Calculated properties

Within r2SCAN on HSE06 geometries, a defect pair of a substitutional gallium impurity at the magnesium site and a vacancy on the magnesium sublattice in B1 magnesium oxide (charge +1, spin 1, about C2v symmetry, nucleus: Mg with 6 O at 2.04 to 2.15 Å, 2.15 Å from the atom with the most spin, mean of 4 alike) is found to have a ²⁵Mg quadrupolar coupling constant C_Q of 2.29 MHz and a N↑ − N↓ in the atom's Voronoi cell of -0.005 electrons. A C atom (in CH3; bonded to 3 H, and to 3 Cu of the surface) of the adsorbed product of the step NMe2* → NMe* + CH3* (earlier: NMe2 is adsorbed alone) on clean Cu(111) surface (θ = 1.14 nm⁻²) was studied in r2SCAN ΔSCF on r2SCAN+rVV10 geometries (remark: its lab check passed, but had no case like this; the product may have lower forms), where its C 1s core-level binding energy relative to E_F (calibrated against one experimental peak) equals 283.68 eV. Within r²SCAN, an O atom (bonded to 2 Ga and 1 Zn at 1.83 to 1.99 Å) in a-In–Ga–Zn–O with cation ratio In:Ga:Zn = 1:4:1 (non-defective cell, melt-quench realization 6) (remark: such values missed their lab check; a learned potential made the glass) is found to have a ¹⁷O QCC (C_Q) of 5.68 MHz and a quadrupolar asymmetry parameter η_Q of 0.66. Within PBE0-D3(BJ)//ωB97X-D3(BJ), the gas-phase dissociative electron attachment e⁻ + SeCl(OSiMe3) → Se(OSiMe3) + Cl⁻ (remark: not checked against measurements) is found to have a thermodynamic threshold energy at 0 K of -0.83 eV. The band of the Si-O stretch of OH bonded to Si (mixed with the motion of the slab's own bonds; the higher in wavenumber of 2 such; 2 modes per cell) at the reacting site after the step O-H* + SiMe2(NMe2)2 → O-SiMe(NMe2)2* + CH4 on a-SiO2 (4.1 OH/nm²) (simulation cell of 1.5 nm²) was studied in r2SCAN+rVV10 (remark: one small patch, and a learned potential made the glass; the product may have lower forms), where its contribution of the assigned motion to the band equals 69 %. Within binary-encounter-Bethe (BEB) theory on G0W0 levels//ωB97X-D3(BJ), gaseous CuCp(NMe3) (name: (cyclopentadienyl)(trimethylamine)copper) (remark: not checked against measurements) is found to have a total EI cross section (50 eV) of 26.1 Å², a total EI cross section (70 eV) of 28.1 Å², a total EI cross section (100 eV) of 27.9 Å², a total EI cross section (200 eV) of 23.2 Å², a total EI cross section (500 eV) of 14.4 Å² and a total EI cross section (1000 eV) of 8.96 Å². O on C's site next to a vacancy of C in C (space group Fd-3m) (net spin 2 μB at charge 0 and 3 μB at charge -1) was studied in DD-r2SCAN (remark: the spin is unsure; such values missed their lab check), where its Franck–Condon relaxation energy in charge state 0 after a vertical transition from charge state -1 equals 0.95 eV, its Huang-Rhys parameter for charge state 0, from the relaxed geometry of charge state -1 equals 12, its effective phonon energy ħΩ in charge state 0, along the 0/-1 configuration coordinate equals 81 meV, its Franck–Condon relaxation energy in charge state -1 after a vertical transition from charge state 0 equals 1.50 eV, its Huang-Rhys parameter for charge state -1, from the relaxed geometry of charge state 0 equals 19 and its effective phonon energy ħΩ in charge state -1, along the 0/-1 configuration coordinate equals 79 meV. Within rev-vdW-DF2//r2SCAN+rVV10, N2O on chlorinated m-HfO2(-111) with 2.3 on-top and 6.9 bridge-bonded Cl per nm² (non-dissociative adsorption, θ = 0.76 nm⁻²) (remark: not checked against measurements) is found to have an adsorption energy, negative when adsorption is favourable of -0.19 eV. H transfer to the surface (Si2H6* → SiH3SiH2* + H*) on the Si-terminated Mo3Si(110) slab with a preadsorbed Cl layer of 8.9 atoms nm⁻² (A = 1.35 nm²) was studied in RPBE//rev-vdW-DF2 (remark: not checked against measurements; an adsorbed state may be short-lived; the layer rearranges into a higher form than its reference, and a lower one may exist), where its energy of reaction with all species adsorbed separately equals 1.57 eV. Cu on Si's site near the interface of SiO2 on Si(001) (3.6 Å into the Si from interface 1) was studied in HSE06 (remark: one site in one model), where its E_t − E_v (0/-1), Si equals 0.30 eV. gaseous Nb(tBu)F3 (name: (tert-butyl)trifluoroniobium) was studied in ωB97M-V//ωB97X-D3(BJ) (remark: not checked against measurements; a ground state's spin is unsure), where its electron affinity (adiabatic) equals 0.99 eV. Within rev-vdW-DF2 on r2SCAN+rVV10 geometries, the reaction Sn-O + NH3 → Sn-NH2 + H-O of one molecule with one Sn-O bond in SnO2 glass (lowest identified by screening such bonds) (remark: barely checked against measurements; a learned potential made the glass; probably about 0.2 eV too low, to judge by coupled cluster on molecules; the search is unsure in glasses with a metal; the attacked bond doesn't fully break) is found to have a ΔE‡ (relative to the separated gas molecule and glass) of 0.61 eV.